Relaxed structures from a DFT study of the gas-phase protolysis Ti(CH3)Cl3 + CH3CH(CH3)OH → Ti(CH3CH(CH3)O)(CH3)Cl2 + HCl

They can include metastable forms and fragments. Learned potentials proposed many of the starting structures.

A free molecule (4 C, 2 Cl, 10 H, 1 O and 1 Ti atoms, singlet), relaxed in ωB97X-D3(BJ):
18
pbc="F F F"
Ti -0.866 -0.946 1.111
C -1.405 -2.783 0.423
H -1.804 -2.685 -0.6
H -2.176 -3.201 1.09
H -0.518 -3.437 0.416
C 1.339 1.762 0.5
H 1.867 1.31 1.353
H 0.39 2.193 0.862
H 1.958 2.578 0.096
C 1.065 0.72 -0.576
H 2.018 0.286 -0.926
C 0.279 1.265 -1.758
H 0.841 2.073 -2.251
H -0.689 1.667 -1.418
H 0.088 0.472 -2.497
O 0.332 -0.361 0.004
Cl -2.668 0.32 1.03
Cl -0.051 -1.233 3.14

The reactants' complex (4 C, 3 Cl, 11 H, 1 O and 1 Ti atoms, singlet), relaxed in ωB97X-D3(BJ):
20
pbc="F F F"
Ti -1.173 -1.165 1.53
C -1.538 -2.025 -0.284
H -1.662 -3.111 -0.186
H -0.724 -1.785 -0.982
H -2.479 -1.564 -0.633
Cl -2.52 0.555 2.094
Cl -2.234 -2.7 2.687
Cl 0.911 -1.604 2.138
C 0.593 1.098 -1.817
H -0.115 0.425 -2.322
H 1.515 1.149 -2.416
H 0.153 2.109 -1.786
C 0.905 0.602 -0.414
H 1.31 -0.419 -0.453
C 1.856 1.499 0.361
H 2.028 1.096 1.369
H 2.823 1.567 -0.16
H 1.446 2.52 0.448
O -0.334 0.451 0.327
H -0.762 1.301 0.499
